Calculated properties

crystal; space group; case; method; remark; result
cubic GaAs; -; Se–Zn defect pair (Se_As–Zn_Ga), charge 0, atom: As with 1 Zn at 2.42 Å and 3 Ga at 2.43 to 2.44 Å, 2.4 Å from the defect; PBEsol ΔSCF on r2SCAN geometries; "such values missed their lab check; one k-point can split like atoms by about 0.3 eV"; ΔEB(As 3d) relative to the perfect crystal -0.23 eV
Al2O3/cation-terminated In0.5Ga0.5As(001); -; "As atom (bonded to 1 Ga at 2.52 Å and 2 In at 2.59 to 2.63 Å; 2.7 Å from the defect's centre; 1.9 Å into the In0.5Ga0.5As from the interface) at a Ga dangling bond (backed by two As and one O) with Si in place of the Ga (charge 0; 0.2 Å into the In0.5Ga0.5As from the interface) in a stack"; HSE06 ΔSCF; "atoms' shifts narrowly missed their lab check; one small model of the interface; the alloy is an ordered stand-in"; ΔBE(As 3d) vs. the interior average of defect-free In0.5Ga0.5As 0.04 eV
cubic BAs; #216; Be–Si defect pair (Be_B–Si_As), charge 0, atom: As with 3 B at 2.05 to 2.09 Å and 1 Be at 2.11 Å, 2.1 Å from the defect; HSE06 ΔSCF on r2SCAN geometries; "such values missed their lab check; one k-point can split like atoms by about 0.3 eV"; ΔEB(As 3d) relative to the perfect crystal -0.61 eV